Computed values

Cr<sub>3</sub>FeCo<sub>8</sub> (Cm); MEAM (force field); G<sub>VRH</sub> 59.11 GPa; isotropic Young's modulus in the Voigt–Reuss–Hill (VRH) scheme 161.5 GPa; highest Γ-point phonon frequency of the simulation cell 300.8 cm-1; ΔH<sub>mix</sub> relative to CrCo<sub>2</sub> (Cmcm) and FeCo<sub>2</sub> (Cmcm) 0.072 meV per atom; Poisson's ratio (Voigt–Reuss–Hill average) 0.367; polycrystalline longitudinal sound velocity 5.769 km/s
Zr<sub>6</sub>PdBi<sub>2</sub> (P31m), neutral Zr vacancy (VZr) (14-fold site), 27-atom cell, from the pure elements; optB88-vdW (remark: doubtful: it includes the strain energy of another functional's geometry); formation energy 2.05 eV
Hf<sub>2</sub>TiV<sub>2</sub>Se<sub>10</sub> (P-3m1), neutral interstitial Li (Li<sub>i</sub>), 45-atom cell; rVV10; density of states within about 0.4 eV of the Fermi energy 0.514 states/eV per atom; near-E<sub>F</sub> spin polarization 52.68 %; total magnetic moment per cell 6.707 μ_B; maximum spin magnetic moment on a single atom 1.301 μ_B
(10-10) TiNi<sub>3</sub>Zn<sub>2</sub> surface (P-3m1), 3.5 Å film; HSE06; vacuum work function 3.52 eV